Within HSE06@PBE, a (0001) slab of magnesia (roughly 11 angstroms thick) is found to have an EA of 1.98 eV.